Computed values

crystal; symmetry; case; theory; remark; result; expt.
Rb2LiTiCl6; P-3m1; neutral Rb vacancy, 30-atom cell; LC-ωPBE; doubtful; calculated widest gap in the density of states around EF 4.281 eV; -
Ni4Pd3PtSi8; No. 6; neutral vacant Pd site (site 1 of 3), 32 atoms per supercell; r2SCAN; -; DOS within ~0.4 eV of EF 0.270 states/eV per atom; -
In6AlAs6Sb; R3m; P substituting for As (site 6 of 6), 16.7% P; WC; -; calculated E_gap (HOMO-LUMO) 0.000 eV; -
Ag3CuGe2Se8Zn2; No. 5; -; HSE06; doubtful: it includes the strain energy of another functional's geometry; ΔE_mix vs. I-42m Ag2ZnGeSe4 and I-42m Cu2ZnGeSe4 7.929 meV per atom; -
Ca2Pt3Si4Ti; No. 115; -; r2SCAN; -; "lattice parameter along the a axis 4.110 Å; c-axis lattice parameter 10.50 Å"; -
AlIn2P3(010) surface; No. 8; slab thickness = 18.3 Å; r2SCAN; -; electron affinity χ 4.1 eV; -
Ag2GeO3; No. 36; -; r2SCAN; -; calculated bandgap 0.2 eV; Ag2GeO3 (phase not stated): band gap = 1.8 eV
KAg2SbSe4; I-42m; (100) surface, 10.5 Å film; r2SCAN; doubtful: the cells may differ in a second way, such as a distortion that only some of them made, so their differences needn't come from the stated change; surface energy σ 0.2 J/m2; -
1T-PtSe2; -; neutral vacant Pt site, 27 atoms per supercell; rev-vdW-DF2; doubtful: the cell, or its vacuum, may be too small for this result; DOS within ~0.4 eV of EF 0.313 states/eV per atom; -
Co8MoTa2W; No. 156; -; BEEF-vdW; -; "DOS within ~0.4 eV of EF 1.464 states/eV per atom; spin polarization near EF -18.38 %; largest atomic spin magnetic moment 1.274 μB"; -
Pd3Pt2Y; No. 12; Ir atom occupying a Pt lattice site (next to 6 Pd and 6 Pt), site fraction 1/12; r2SCAN; -; "lattice parameter along the a axis 9.796 Å; b lattice parameter 5.654 Å; c-axis lattice parameter 7.818 Å; avg. dopant–NN distance (12 neighbors) 2.822 Å; atomic volume change ΔΩ/Ω0 -0.284 %"; -
β-SiZr; No. 63; Co atom occupying a Si lattice site, site fraction 1/12; r2SCAN; -; substitution energy E_sub 1.4 eV; -
InNiY(10-10) surface; No. 189; slab thickness = 6.4 Å; PBEsol; -; surface energy σ 1.6 J/m2; -
Co2FeNi2(11-20) surface; No. 160; slab thickness = 7.4 Å; PBEsol; -; total magnetic moment per atom 1.5 Bohr magnetons per atom; -
InIr2O6; No. 162; -; r2SCAN; doubtful: the cell's symmetry or starting geometry may have kept it from a lower structure; "DOS within ~0.2 eV of EF 0.371 states/eV per atom; spin polarization near EF -81.98 %; largest atomic spin magnetic moment 0.743 μB"; -
tetragonal F6InKRb2; -; Ge atom occupying an In lattice site, site fraction 1/4; r2SCAN; -; "net spin magnetization integrated over the cell 1 μB; largest atomic spin magnetic moment 0.303 μB"; -
As3Cl3SSe2; No. 146; -; HSE06+D3(BJ); -; B0 34 GPa; -
O8Ta2Zn3; No. 15; As atom occupying a Zn lattice site (site 1 of 2), site fraction 1/6; PBEsol; -; "net spin magnetization integrated over the cell 0.998 μB; largest atomic spin magnetic moment 0.333 μB"; -
Al4PSb3; No. 160; neutral vacant P site, 32 atoms per supercell; PBEsol; -; calculated E_gap (HOMO-LUMO) 0.000 eV; -
Y2Cu2Te; P-6m2; Fe substituting for Cu (site 2 of 2), 1 in 12; HSEsol; -; "DOS within ~0.4 eV of EF 0.508 states/eV per atom; spin polarization near EF -2.52 %; net spin magnetization integrated over the cell 0.476 μB; largest atomic spin magnetic moment 2.898 μB"; -
PtNi2Cu3; R-3m; (0001) surface, 6.3 Å film; PBEsol; -; surface energy σ 1.7 J/m2; -
C3Hf4(11-20) surface; No. 166; slab thickness = 6.5 Å; PBEsol; -; work function 3.3 eV; -
CaYSe2; P4/mmm; Na substituting for Ca, 1 in 8; HSE06; -; substitution energy E_sub 0.6 eV; -
Co2Fe3Ga3; No. 160; neutral Co on the Ga site (site 3 of 3), 48 atoms per supercell; r2SCAN; doubtful: the cells may be in different spin or electronic states, so their differences needn't come from the stated change; "DOS within ~0.4 eV of EF 0.724 states/eV per atom; spin polarization near EF -12.08 %; net spin magnetization integrated over the cell 7.098 μB"; -
Nb2RuSi2; No. 12; neutral vacant Ru site, supercell size: 30 atoms, reference: pure elements; mBEEF; doubtful: it includes the strain energy of another functional's geometry; defect formation energy 3.6 eV; -
Al2WZn(100) surface; No. 119; slab thickness = 3.7 Å; LDA; -; work function 4.3 eV; -
Mg5Zn3O8; P2/m; Ga substituting for Mg (site 3 of 3), 1 in 10; r2SCAN; -; "calculated widest gap in the density of states around EF 3.045 eV; calculated E_gap (HOMO-LUMO) 0.000 eV"; -
La2Au4Ag3; Fmmm; (001) surface, 7.2 Å film; r2SCAN; doubtful; DOS within ~0.2 eV of EF 0.471 states/eV per atom; -
Cl2MgO8; No. 14; N atom occupying an O lattice site (site 4 of 4), site fraction 1/32; r2SCAN; -; "net spin magnetization integrated over the cell 1 μB; largest atomic spin magnetic moment 0.516 μB"; -
Au4BiNa2Rb6Sb3; No. 8; -; PBEsol; -; calculated bandgap 0.8 eV; -
VNbO4; P2/c; (001) surface, 7.5 Å film; HSE06; -; electron affinity χ 3.8 eV; -
I3K2Rb; No. 164; -; PBEsol; -; B0 12 GPa; -